| formula | space group | case | theory | remark | result |
|---|---|---|---|---|---|
| trigonal ZnSi4C4 | No. 164 | - | TASK | - | theoretical excess of the least direct gap over the band gap in TASK 2.24 eV |
| orthorhombic HgZn2AsI3 | No. 25 | - | r2SCAN+rVV10 | - | density 5.66 g/cm³; energy above competing phases 60 meV/atom; cohesive energy 2.06 eV/atom |
| orthorhombic ScBeB2 | No. 63 | spin-orbit: if heavy | r²SCAN | - | logarithmic mean energy of the phonons that couple 54.2 meV; product of λ and the phonons' mean square energy in r2SCAN, with any correction for spin-orbit coupling 1105 meV² |
| rhombohedral sodium metavanadate (NaVO3) | No. 161 | - | r²SCAN | without LO-TO splitting | highest zone-center phonon frequency 935 cm⁻¹ |